Simulation summary

## Ni2TaSb2 (No. 62)
r²SCAN+rVV10 results
mean net atomic charge of Ta from Bader analysis: 1.36 e
mean net atomic charge of Ni from Bader analysis: -0.70 e
mean net atomic charge of Sb from Bader analysis: 0.02 e

## AmHgFrSe3 (No. 63)
r²SCAN+rVV10 results
μ_0M: 0.36 T
electron spin polarisation at ε_F: 100 %

## Sc4Sb3 (No. 220)
r2SCAN results
magnetic moment at the Sc site: 0.48 μB
magnetic moment at the Sb site: -0.05 μB

## Cu5Y2Ba4LiO14 (No. 42)
r2SCAN results
Ba 5d PDOS at E_F (states/eV/Ba atom): 0.017
Y 4d PDOS at E_F (states/eV/Y atom): 0.005
Cu 3d PDOS at E_F (states/eV/Cu atom): 0.27
O 2p PDOS at E_F (states/eV/O atom): 0.23

## Bi2RuHf6 (No. 189)
r2SCAN results
absorptive part of the interband relative permittivity at 3 eV: 14
absorptive part of the interband relative permittivity at 5 eV: 12

## Zn5Ni3La2 (No. 115)
r2SCAN results
absorptive part of the interband relative permittivity at 3 eV: 10
absorptive part of the interband relative permittivity at 5 eV: 6.0

## Al4RuNiY2 (No. 38)
r2SCAN results
bulk modulus B: 94 GPa

## Li2Na2P2S6 (No. 12)
r2SCAN results
mean atomic volume: 21.2 Å³ per atom

## MgScCrS4 (Imma)
r2SCAN results
ratio of bulk modulus to shear modulus: 2.60
longitudinal sound velocity: 6.42 km/s
speed of sound (transverse waves): 3.24 km/s
average elastic wave velocity v_m: 3.63 km/s
T_Debye: 397 K
minimum lattice thermal conductivity: 0.97 W/mK

## InBaLiSb2 (No. 119)
r²SCAN+rVV10 results
Ba 5p orbital occupancy per atom: 6.0
Ba 5p-band center vs. VBM (occupied states): -14.40 eV
In 5s orbital occupancy per atom: 1.1
In 5s-band center vs. VBM (occupied states): -6.49 eV
In 5p orbital occupancy per atom: 2.1
Sb 5s orbital occupancy per atom: 1.7

## UCuSr2O6 (No. 12)
r2SCAN results
formation enthalpy: -2.83 eV/atom

## Fe (P63/mmc)
r2SCAN results
total magnetic moment per atom: 2.83 μB/atom
experiment: Fe (Im-3m): saturation moment per atom 2.22 μB (ground state)

## Au6PdCa (No. 123)
r2SCAN results
mean net atomic charge of Ca from Bader analysis: 1.41 e
mean net atomic charge of Pd from Bader analysis: 0.04 e
mean net atomic charge of Au from Bader analysis: -0.24 e

## PZT 20/80 (No. 35)
GW (G₀W₀@r²SCAN) results
calculated energy band gap: 3.61 eV

## NbVMn2 (P4/mmm)
r2SCAN results
remark: metallic, and in good metals electrons carry most of the heat
ratio of bulk modulus to shear modulus: 1.56
longitudinal sound velocity: 4.67 km/s
speed of sound (transverse waves): 2.74 km/s
average elastic wave velocity v_m: 3.04 km/s
T_Debye: 372 K
minimum lattice thermal conductivity: 0.95 W/mK

## Pd8P2Te (No. 12)
r2SCAN results
C46: -4.4 GPa